Calculated properties

Crystal  Symmetry  System  Theory  Remark  Result
Zn$_2$Hg$_2$BeTe$_5$  R3m  (11$\bar{2}$0) surface plane, 6.6 Å film  PET-MAD-S 1.6+D3(BJ) (machine-learned potential)  -  E$_{surf}$ 0.37 J/m2
Na$_2$BaS$_2$  P$\bar{3}$m1  (11$\bar{2}$0) surface plane, 11.4 Å film  MACE-MPA-0 (machine-learned potential)  -  E$_{surf}$ 0.51 J/m2
Al$_2$NP  P3m1  silicon replacing phosphorus, 1 in 9  DFT-PBEsol  doubtful  total spin magnetic moment of the cell 0.258 μ_B; maximum local spin moment 0.036 μ_B
ordered GaTe₀.₂₅Se₀.₂₅S₀.₅  P3m1  point defect Te_Ga⁰ (site 4 of 4), simulation box of 32 atoms  DFT (LDA)  doubtful: the moment doesn't fit the electron count, so bands are partly filled on this k-mesh  total spin magnetic moment of the cell 0.549 μ_B; maximum local spin moment 0.167 μ_B
Co  Fm-3m  neutral N interstitial, 27-atom cell  DFT-PBEsol  -  electronic density of states near the Fermi level (within about 0.4 eV) 1.127 states/eV per atom; degree of spin polarisation around E$_F$ -50.89 %; total spin magnetic moment of the cell 39.56 μ_B; maximum local spin moment 1.683 μ_B
wolframite-type indium orthotantalate  -  (001) surface plane, 10.4 Å film  optB88-vdW  -  IP 6.76 eV
HfSiSe  P4/nmm  (100) surface, 8.9 Å film  DFT-PBEsol  -  workfunction 4.65 eV
B$_2$SbP  P$\bar{4}$m2  -  GW (G0W0 from PBE)  -  calculated band gap 1.13 eV